BaMn2As2O (space group P4/mmm), spins parallel by MS-B86bl -> calculated band-gap energy 0.0 eV
VNbMoMn (space group No. 131) by DFT-PBEsol -> enthalpy of formation -0.1 eV atom⁻¹
Pb5S2SeTe2 (space group No. 107), +2.4% biaxial strain parallel to (110), zero out-of-plane strain by DFT-PBEsol -> calculated lowest direct bandgap 0.575 eV
NbMoAs4 (space group P2/m), +1.5% shear strain between [010] and [001] by OFR2 -> density of states N(E) averaged over approximately E_F ± 0.4 eV 0.361 states/eV per atom
MoIrAu (space group No. 11), in the unit cell of MoIrNi by DFT-PBEsol -> θ_D from the mean sound velocity 430.6 K
Ta5TiGa2C2 (space group Amm2) by hybrid DFT (HSE06) -> density of states N(E) averaged over approximately E_F ± 0.2 eV 0.341 states/eV per atom
Nb2Au4Cd3 (space group No. 164), in the unit cell of Zr2Au4Cd3 by DFT (r2SCAN) -> density of states N(E) averaged over approximately E_F ± 0.2 eV 0.581 states/eV per atom, G_VRH 26.01 GPa, Hill-averaged Young's modulus 71.58 GPa, C11 172.7 GPa, C12 85.25 GPa, C13 67.01 GPa
Li2Sn3GeTe6 (space group No. 12) by vdW-DF-cx -> calculated band-gap energy 0.0 eV
Hf3Co2Zr2Si5 (space group No. 25), in the unit cell of Hf3Co2Pt2Si5 by DFT (r2SCAN) -> density of states N(E) averaged over approximately E_F ± 0.4 eV 0.512 states/eV per atom, electron spin polarization in an energy window around E_F -4.68 %, maximum local spin moment 1.256 μ_B
ScAu3O6 (space group No. 2) by MACE-MPA-0+D3(BJ) (machine-learned potential) (remark: doubtful) -> enthalpy of formation -1.1 eV atom⁻¹
CoIr3Ge2 (space group No. 187) by DFT (r2SCAN) -> unit-cell edge length a 4.159 Å, c lattice constant 5.490 Å, calculated density 15.77 g cm⁻³, mean nearest-neighbour (NN) spacing 2.481 Å, shortest Ge–neighbor distance in the first coordination shell 2.401 Å, maximum first-shell Ge–neighbour separation r_max 2.401 Å
RuOCl2 (space group No. 71), P = 4 GPa by PBEsol+DMFT -> maximum long-time d-shell magnetic moment in the paramagnetic phase 0.058 μ_B, instantaneous d-shell moment (maximum over sites) 1.506 μ_B, effective mass enhancement 1.175
Yb2Co3NiSi4 (space group No. 21) by DFT (LDA) -> density of states N(E) averaged over approximately E_F ± 0.2 eV 0.529 states/eV per atom
WCu (space group No. 51), in the unit cell of WIr by BLYP -> density of states N(E) averaged over approximately E_F ± 0.2 eV 0.707 states/eV per atom, mean magnitude of the group velocity on the Fermi surface 4.282 10⁵ m/s
Co4PdAl5 (space group P4/mmm) by DFT-PBEsol -> cell volume per atom 12 Å³ per atom
Mg2SiO4 (space group No. 164), -2.4% isotropic strain within the (0001) plane by rMS-RPBEl -> hole effective mass m_h* harmonically averaged over directions 3.529 m_0, E(ε) − E(0) 9.705 meV/atom, average in-plane normal stress (+ tensile, − compressive) -5.884 GPa